First-principles data

| Formula | Case | Functional | Remark | Isotropic ⁶³Cu hyperfine coupling a [MHz] | Axial ⁶³Cu hyperfine coupling b (A∥ = a + 2b) [MHz] |
|---|---|---|---|---|---|
| m-HfO2 | Cu-Zr pair (Cu_i–Zr_Hf), charge 0, spin 1/2, about C1 symmetry, nucleus: Cu with 3 O at 1.95 to 2.19 Å, 1 Zr at 2.55 Å and 3 Hf at 2.63 to 2.74 Å, part of the defect, 2.55 Å from the atom with the most spin | HSE06 hybrid DFT | transition-metal guests' couplings missed their lab check; this charge is never the stable one | 1834 | 41.9 |